Calculated properties

[optB88-vdW//rev-vdW-DF2] elementary step CH3CH2I* → CH3CHI* + H* on Rh(111) precovered with 1.9 cyclopentadienyl groups per nm², 1.57 nm² cell (remark: the same calculation in rev-vdW-DF2 missed its lab check on clean surfaces' barriers; only an estimate, as no saddle converged; a reactant or product has no intact minimum; the clean surface's cell may differ in width; the clean surface's value is doubtful; further bonds break past the saddle): energy of the transition state less that on the clean surface, both relative to the gas = 0.18 eV
[ωB97M-V/SMD//B3LYP-D4] the aqueous cleavage of the Ge-Si bond of GeH2F-SiH3 (a cluster model of SiGe) by HF, 3 further explicit waters, etchant at 1 mol/L, direct path with no adduct (remark: this method missed its lab check; ωB97M-V's barriers for Ge and SiGe are far above those from measured etch rates): Gibbs energy barrier at 25 °C (largest rise from the reactants or any minimum reached first) = 159.3 kJ/mol, log10 of the Eyring rate per bond in s⁻¹ (25 °C, 1 mol/L of etchant) = -15.1, log10 of the second-order Eyring rate constant per bond in L mol⁻¹ s⁻¹ (25 °C, dilute limit) = -15.1
[optB88-vdW//rev-vdW-DF2] RuO adsorbed on Al/Ru-terminated RuAl(110) (remark: the same calculation in rev-vdW-DF2 missed its lab check; some starts fell apart, so it may be short-lived): formation energy (against Ru(s), H2O(g) and H2(g)) = 1.18 eV
[HSE] 4H-silicon carbide, Mg dopant on a Si site neighboring an O interstitial defect, 4H polytype, charge -1, spin 1/2, on the quasi-cubic site of Si, about Cs symmetry, nucleus: O with 1 C at 1.35 Å, 1 Si at 1.63 Å and 1 Mg at 1.94 Å, part of the defect, 1.35 Å from the atom with the most spin: net p spin on the atom (in its PAW sphere) = 0.064 electrons
[LAK on r²SCAN geometries] underdense amorphous InGaZnO4 of density 4.75 g/cm³, O atom (bonded to 1 In and 2 Ga; 3.21 Å from the defect) at an O vacancy holding two H (charge 0; as two H on metals; the missing O was bonded to 1 In and 3 Zn; nearest metals Zn at 1.8 Å, In at 1.9 Å, Zn at 2.0 Å, Zn at 3.2 Å and Zn at 3.2 Å) (remark: such values missed their lab check; a learned potential made the glass; includes a lasting rearrangement of the glass): quadrupole coupling C_Q of ¹⁷O = 5.27 MHz
[RPBE] face-centered cubic cobalt, substitutional Hf impurity (remark: this method missed its lab check): isotropic principal value of the elastic dipole (positive if it expands the crystal) = 11.1 eV
[rev-vdW-DF2] fluorinated α-Al2O3(1-102), with 8.2 terminal F and 8.2 bridging F per nm², band of the skeletal bend at Al bonded to three F and three O (mixed with the motion of the slab's own bonds; Al-F stretch of F bonded to three Al; 2 modes per cell), 1.2 nm² cell (remark: such values missed their lab check in r2SCAN+rVV10; less sure, as it couples to atoms that were held): harmonic wavenumber (intensity-weighted mean) = 567 cm-1
[r²SCAN] cubic HfC (hafnium monocarbide) [Fm-3m, no. 225], in tension along [111], other stresses relaxed: transverse strain (perpendicular to the load and to [1-10], at 15% tensile strain) = -2.0 %
[HISS] monoclinic gallium(III) oxide, Ir dopant on a Ga site, on the Ga site with 6 O neighbours at a mean 2.00 Å, net spin 2 μB at charge +2 and 1 μB at charge +1 (remark: such values missed their lab check): relaxation energy (charge +2, from the geometry of charge +1) = 0.85 eV, Huang Rhys factor (charge +2, from the geometry of charge +1) = 15, effective phonon energy (charge +2, along the +2/+1 configuration coordinate) = 48 meV, relaxation energy (charge +1, from the geometry of charge +2) = 0.87 eV, Huang Rhys factor (charge +1, from the geometry of charge +2) = 16, effective phonon energy (charge +1, along the +2/+1 configuration coordinate) = 48 meV
[r²SCAN+rVV10] NbCl5 on H-terminated Si(111), all top-layer Si dangling bonds capped by H, coverage 0.87 per nm², intact: deformation energy of the surface = 0.04 eV, deformation energy of the adsorbate = 0.14 eV, interaction energy of the deformed adsorbate and surface = -0.56 eV, nonlocal dispersion term of the adsorption energy = -0.37 eV, zero-point energy change on adsorption = 0.01 eV, highest harmonic wavenumber of the adsorbate = 435 cm-1
[r²SCAN] polar orthorhombic hafnia [Pca2_1, no. 29], Mg dopant on a Hf site, net spin 1 μB at charge +1 and 0 μB at charge 0, in a metastable form at charge 0 (remark: the same atoms are lower as another defect; from an extrapolated curve; such barriers missed their lab check, and real ones can be far lower): classical capture barrier from the configuration-coordinate curves (electron capture at charge +1) = 2.36 eV, classical capture barrier from the configuration-coordinate curves (hole capture at charge 0) = 0.13 eV, Marcus capture barrier (hole capture at charge 0) = 0.15 eV
[rev-vdW-DF2] CH3 adsorbed on Al/Sc-terminated Al3Sc(111) precovered with 2.5 (MeCp) per nm², 2.03 nm² cell (remark: the surface itself rearranges; may include a further rebuilding of the surface): net Bader charge on the adsorbate = -0.76 e, work function change on adsorption = -0.01 eV, highest harmonic wavenumber of the adsorbate = 2980 cm-1
[r²SCAN+rVV10] pristine GaP(110), etch step *GaCl + Cl2(g) → *GaCl-Cl + Cl (on 1 P), where Cl is shared with Ga (Cl2 splitting its Cl-Cl bond; once the site has reacted with 1 Cl2), 1.25 nm² cell (remark: the molecule first splits at other atoms; the saddle covers only a later part of the step): Ga-Cl distance at the transition state (a bond that the reaction forms) = 2.81 Å, Cl-Cl distance at the transition state (a bond that the reaction breaks) = 3.18 Å
[r²SCAN] wurtzite GaN [P63mc], Sn on Ga's site next to interstitial H, net spin 1 μB at charge +1 and 0 μB at charge 0, in a metastable form at charge +1 (remark: one charge is never the lowest (negative U); such energies were too low in their lab check): vertical emission energy if radiative (electron capture at charge +1) = 0.78 eV, vertical photoionization energy (hole release from charge +1) = 1.58 eV
[r²SCAN on HSE06 geometries] MgO [Fm-3m], B on Mg's site next to F on O's site, charge -1, spin 1/2, about Cs symmetry, nucleus: O with 5 Mg at 1.95 to 2.05 Å, 2.82 Å from the atom with the most spin (remark: in a test radical the isotropic part was over 25% off the all-electron value): isotropic ¹⁷O hyperfine coupling a = -52.9 MHz, axial ¹⁷O hyperfine coupling b (A∥ = a + 2b) = -5.94 MHz
[r²SCAN] hexagonal AlN (aluminum nitride) [P6_3mc, no. 186], Be_i at the core of the mixed threading dislocation with b = 1/3⟨11-23⟩, Burgers vector 1/3⟨11-23⟩, line along [0001], glide plane (1-100), lowest core structure found, one defect per 10.0 Å of line (remark: this method missed its lab check in Si; the core shifts or is rebuilt, so it depends on the defects' spacing; may not be converged with the cell's size): binding energy to the dislocation (positive if they attract, Fermi level at mid-gap, charge 0 at the core and +2 in the bulk) = 4.59 eV, binding energy to the dislocation (positive if they attract, charge +2) = 3.54 eV, binding energy to the dislocation (positive if they attract, charge +1) = 4.23 eV, binding energy to the dislocation (positive if they attract, charge 0) = 6.56 eV